Computed values

At the r2SCAN+rVV10 level, 2H-tungsten ditelluride shows a lowest Γ-point phonon frequency excluding acoustic modes (imaginary reported as negative) of 21.68 cm-1, a κ_l,avg (300 K) of 19.31 W/(m K), a lattice contribution to the thermal conductivity normal to the c axis at 300 K of 27.68 W/(m K) and a direction-averaged lattice contribution to the thermal conductivity at 300 K with every element isotopically pure of 19.93 W/(m K).
According to PBEsol, BaV2O6 in C2/m has a lowest Γ-point phonon frequency excluding acoustic modes (imaginary reported as negative) of 68.54 cm-1.